Simulation summary

amorphous SiO2 with 4.1 OH per nm², N atom (in a molecule with no bond to the surface; bonded to 2 H and C; accepting an H bond from O, donating an H bond to O) of intact adsorbed BuNH2, coverage 0.69 per nm² by r2SCAN ΔSCF on r2SCAN+rVV10 geometries (remark: its lab check passed, but had no case like this; one small patch, and a learned potential made the glass; the surface is metastable, as it has a lower form) => N 1s XPS binding energy referred to the vacuum level of the surface before adsorption and calibrated to a single measured peak 405.15 eV
β-Si3N4(0001) slab terminated by 6.0 NH2 and 6.0 NH per square nanometer of surface, surface N atom (bonded to 2 Si, and to Si of the adsorbate; 1.3 Å below the adsorbate-free surface's top heavy atom) beside the adsorbed product of the step N-H* + N-SiCl3* → (N)2SiCl2* + HCl (earlier: SiCl4 binds at N-H and loses Cl as HCl), 0.67 nm⁻² coverage by PBEsol ΔSCF on r2SCAN+rVV10 geometries (remark: its lab check passed, but had no case like this; the product may have lower forms) => N 1s XPS binding energy referred to the vacuum level of the surface before adsorption and calibrated to a single measured peak 401.54 eV, N 1s chemical shift referenced to the substrate's own N 1s line 0.99 eV